First-principles data

1. bare GaAs(110), band of the antisymmetric C-H stretch of CH3 bonded to N (the higher in wavenumber of 2 such; 2 modes per cell) at the reacting site after the step SiMe3(NMe2) → SiMe3* + NMe2*, in-plane cell area of 1.4 nm²: r2SCAN+rVV10 (remark: not checked against measurements; the product may have lower forms) infrared intensity (per cell, field normal to the surface) 6.6 km/mol
2. monoclinic gallium sesquioxide, Ge–Be complex (GeGa–BeGa), most stable geometry for each charge state: DD-r2SCAN (remark: not checked against measurements) transition level above valence band (+1/0) 1.65 eV, pressure coefficient of the transition level's height above the valence band (+1/0) -7 meV/GPa, pressure coefficient of the transition level's depth below the conduction band (+1/0) 52 meV/GPa
3. amorphous oxide with a metal composition of In:Ga:Zn = 10:1:1, O atom (bonded to 3 In and 1 Ga; 3.67 Å from the defect) at two interstitial H from a split H2 (charge 0; as one H on metal and a hydroxyl; the metals nearest to either H are In at 1.9 Å, In at 2.0 Å, In at 2.5 Å, In at 2.6 Å and In at 2.7 Å): HSE06 on r2SCAN geometries (remark: such values missed their lab check; a learned potential made the glass) quadrupole coupling C_Q of ¹⁷O -2.11 MHz
4. α-cristobalite SiO2(101) surface with 2.4 trimethylsiloxy and 2.4 OH groups per nm², band of the rock of CH3 bonded to Si (mixed with the antisymmetric Si-C stretch of CH3 bonded to Si; motion of the slab's own bonds; the 3rd highest in wavenumber of 3 such; 9 modes per cell), in-plane cell area of 1.6 nm²: r2SCAN+rVV10 (remark: not checked against measurements; one of several forms of this termination; less sure, as it couples to atoms that were held) infrared intensity (per cell, field normal to the surface) 2.5 km/mol
5. hafnon (hafnium(IV) silicate), vacancy–La complex (VO–LaHf), charge -1, atom: Hf with 7 O at 2.07 to 2.26 Å, 2.3 Å from the defect: r2SCAN meta-GGA (remark: the vacancy's electrons may be shared out unevenly) Bader charge of Hf (ground state) 2.63 e, change in the Bader charge of Hf (from the perfect crystal) -0.11 e
6. amorphous La2Hf2O7, reaction Hf-O + NH3 → Hf-NH2 + H-O of one molecule with one Hf-O bond, at one 2.02 Å bond picked as typical, with the attacked Hf bonded to 6 O, and the leaving O to 2 Hf and 1 La at angles of 104° and 138° to the bond, at the transition state: r2SCAN+rVV10 (remark: a learned potential made the glass; other bonds change too; the attacked bond doesn't fully break) imaginary wavenumber with the rest of the glass held still 931 cm-1, distance from the attacked Hf to the leaving O 2.13 Å, distance from the attacked Hf to the molecule's N 2.31 Å, distance from the molecule's N to the transferred H 1.42 Å, distance from the leaving O to the transferred H 1.16 Å
7. bare Co(0001) slab, surface Co atom (bonded to 9 Co, and to N of the adsorbate; 0.2 Å above the adsorbate-free surface's top heavy atom) beside intact adsorbed BuNH2, adsorbate coverage of 1.19 per nm²: r2SCAN+rVV10 shortest bond length Co-Co 2.49 Å, longest bond length Co-Co 2.53 Å, bond length Co-N (to the adsorbate) 2.10 Å
8. aqueous Si-C bond breaking with water as the reactant (Si(OH)3-CH2SiH3 cluster for SiC or SiCO), associative route in pure H₂O, 6 explicit waters in addition to the reactants: LC-ωPBE-D3(BJ)/SMD//B3LYP-D4 (remark: this method missed its lab check; the change with temperature is unreliable) log10 of the Eyring rate per bond in s⁻¹ (80 °C, in pure water) -16.2, log10 of the Eyring rate per bond in s⁻¹ (160 °C, in pure water) -12.8
9. 4H-SiC in P63mc, N on C's site next to interstitial N, 4H polytype, charge +1, Cs symmetry, local vibrational mode: the 3rd highest of 5, mostly of atoms other than the defect's N and N: PBEsol at r2SCAN's lattice harmonic wavenumber 1007 cm-1
10. boron nitride (BN) in F-43m, N PKA, 184-atom simulation box at 0 K, individual trajectory at recoil energy 32.6 eV, 4 bonded B neighbours, impulse along [-0.08 -1 -0.75] at 33° to the direction towards one of them, N atom 2.5 Å forward along the recoil axis and 0.4 Å off it: r2SCAN molecular dynamics number of vacant B sites left 0.00, number of vacant N sites left 1, number of atoms left out of place (interstitial, shifted or on another element's site) 2, number of atoms that took a like atom's site 0.00, final distance of the struck atom from its site 2.2 Å
11. a free-standing (010) film of 6 cation layers cut from non-polar orthorhombic (Pbcn) HfO2, indexed on a 4.9 × 5.7 × 5.2 Å cell, with 2 H2O taken up on each face per 25 Å² cell: one-shot HSE06 on r2SCAN+rVV10 orbitals and geometries (remark: the same calculation in r2SCAN+rVV10 missed its lab check; it may have no barrier to the lower form; only metastable) surface energy (mean of both faces, relative to the crystal and free H2O at 0 K) -0.03 J/m², energy change from the bare film (per H2O taken up, negative if favorable) -1.149 eV
12. amorphous oxide with a metal composition of In:Ga:Zn = 1:1:2, O atom (bonded to 2 Ga and 1 Zn; 3.38 Å from the defect) at interstitial H (charge -1; as H on metal; nearest metals Zn at 1.7 Å, Ga at 1.7 Å, Zn at 2.6 Å, Ga at 3.2 Å and In at 3.3 Å): r2SCAN meta-GGA (remark: not checked against measurements; a learned potential made the glass; usually not the lowest form at this charge; includes a lasting rearrangement of the glass; without the cell's charged background, about 0.2 eV higher per unit of positive charge; with the core hole its sign may differ) initial-state O 1s binding-energy shift (relative to its element's mean in the defect-free film) 0.23 eV, initial-state O 1s binding-energy shift (relative to the same atom without the defect) 0.01 eV
13. clean SnO2(110) (rutile), band of the Hf-Cl stretch of Cl bonded to Hf (one mode per cell) at the reacting site after the step HfCl4 → HfCl3* + Cl*, in-plane cell area of 1.3 nm²: rev-vdW-DF2 (remark: not checked against measurements; the product may have lower forms) infrared intensity (per cell, field normal to the surface) 31 km/mol
14. 2-atom Re cluster on the β-Si3N4(10-10) surface terminated by 4.5 NH2 and 4.5 NH per nm², most stable flat-lying geometry: r2SCAN+rVV10 (remark: may include a change of the surface itself; the flat form isn't level) shortest Re-Re distance within the cluster 2.12 Å, shortest distance to a surface N atom 2.23 Å, net Bader charge on the cluster -0.04 e, net Hirshfeld spin moment on the cluster 1.7 μB, adhesion energy against the free cluster frozen in this shape (positive if bound) 2.45 eV
15. indium monophosphide (InP), vacancy–S complex (VP–SP), charge +1, spin 1/2, about C1 symmetry, nucleus: S with 3 In at 2.58 to 2.61 Å, part of the defect, 6.27 Å from the atom with the most spin: HSE06 hybrid DFT (remark: this charge is never the stable one; the isotropic part lacks core polarization) principal ³³S hyperfine value (smallest in size) 23.6 MHz, principal ³³S hyperfine value (middle in size) 23.9 MHz, principal ³³S hyperfine value (largest in size) 26.9 MHz
16. MFM capacitor of tetragonal (P4mm) PbTiO3 (001) with its Co-terminated CoAl(001) top and bottom electrodes shorted, 16 cation planes thick, ending in TiO2 below and PbO above, CsCl-type CoAl strained to fit the film, abrupt single-domain model, polarized toward the top interface, at the interface that the polarization points away from: r2SCAN+rVV10 (remark: not checked against measurements) distance from the film's outermost cations to the electrode's first plane 2.12 Å, buckling of the electrode's first plane 0.00 Å, Bader charge of the nearer half of the electrode 2.73 e/nm², mean Bader charge of the film's outermost O -1.17 e, greatest height of the film's O beyond its outermost cations 0.28 Å